clean Si(001) 2×1, reaction GeH3CH3(g) → GeH2CH3* + H* (dissociative adsorption) at the two atoms of one dimer (bare Si and bare Si), 2.36 nm² cell / r2SCAN+rVV10 / Ge-Si distance at the transition state (a bond that the reaction forms): 2.97 Å / H-Si distance at the transition state (a bond that the reaction forms): 1.58 Å / Ge-H distance at the transition state (a bond that the reaction breaks): 1.86 Å / lower bound on the transition state's imaginary frequency: 128 cm-1
Co solute at a Σ7 (111) twist boundary in fcc Cu, one solute atom per 1.16 nm² / r2SCAN (remark: this method missed its lab check) / segregation energy from a substitutional site in bulk Cu (negative if bound) (most stable site): 0.00 eV
SiHOH/MoSi2(10-11) (hexagonal phase, Si termination) / rev-vdW-DF2 / shortest bond from adsorbate O to surface Si: 1.84 Å / shortest bond from adsorbate Si to surface Mo: 2.52 Å / shortest bond from adsorbate Si to surface Si: 2.71 Å / O-H bond length within the adsorbate: 0.98 Å / O-Si bond length within the adsorbate: 1.90 Å / Si-H bond length within the adsorbate: 1.50 Å
the gas-phase dissociative electron attachment e⁻ + C2F5I → C2F5 + I⁻, parent molecule: pentafluoroiodoethane / B2GP-PLYP-D3(BJ)//ωB97X-D3(BJ) (remark: not checked against measurements) / thermochemical threshold energy at 0 K: -0.78 eV
Br/Ru(0001) with 7.9 Br atoms nm⁻² adsorbed on the originally clean surface, reaction HBr(g) → Br(surface) + 1/2 H2(g), 0.76 nm² cell / RPBE//r2SCAN+rVV10 (remark: r2SCAN+rVV10 missed its lab check) / mean reaction energy (from zero up to this coverage): -0.91 eV
polar orthorhombic (Pca21) ZrO2 with N on 6.25% of the anion sites and compensating vacancies on 3.12% of the O sites, stress-free, Zr32O58N4 cell / r2SCAN+rVV10 (remark: the polar phase is strongly distorted; a more distorted form of the stress-free polar phase is lower) / volume per cation site: 33.92 Å³ / mean polar displacement of the anions from their fluorite sites: 0.220 Å
V_O with added F near the a-HfO2/a-InGaZnO4 interface, 5.7 Å into the amorphous HfO2 from interface 1 / HISS (remark: one site in one model; a lower structure may be missing; not checked against measurements) / passivation reaction energy (negative if exothermic) exchanging atoms with F2 molecules (Fermi level at mid-gap of amorphous InGaZnO4): -2.85 eV / passivation reaction energy (negative if exothermic) from HF, releasing 1/2 H2 (Fermi level at mid-gap of amorphous InGaZnO4): 0.19 eV
gas-phase dissociative electron attachment e⁻ + YCl2(SMe) → YCl(SMe) + Cl⁻ / ωB97M-V//ωB97X-D3(BJ) (remark: not checked against measurements) / thermochemical threshold energy at 0 K: 1.85 eV